First-principles data

a-Al<sub>2</sub>O<sub>3</sub> with an OH site density of 7.2 sites/nm², reaction Hf(NO3)4 → Hf(NO3)3* + NO3*, 1.11 nm² surface unit cell; r2SCAN+rVV10 (remark: one patch of a glass that a learned potential made; other bonds change too; the slab has a lower form); Bader charge of the reacting Al atom at the transition state 2.59 e; Bader charge of the reacting Hf atom at the transition state 2.72 e